Calculated properties

aluminum impurity at the CSL Σ3 (111)[1-10] symmetric tilt boundary in face-centred cubic rhodium, most energetically favourable site, 1 impurity atom per 0.75 nm² by DFT-r2SCAN -> minimum Al-Rh distance from the solute 2.67 Å, Bader partial charge of the Al impurity atom 2.13 e, Voronoi polyhedral volume of the Al solute atom 13.5 Å³